Computed values

| Compound | Case | Theory | Remark | E$_{bind}$ (> 0 if bound) relative to interstitial H 4.9 Å into amorphous InGa$_{3}$Zn$_{2}$O$_{8}$, E$_{F}$ at CBM (a-InGa$_{3}$Zn$_{2}$O$_{8}$) [eV] |
|---|---|---|---|---|
| N_O with added H near the a-HfO$_{2}$/a-InGa$_{3}$Zn$_{2}$O$_{8}$ interface | 0.6 Å into the amorphous InGa3Zn2O8 from interface 1 | HSE06 | one site in one model; not checked against measurements | 1.17 |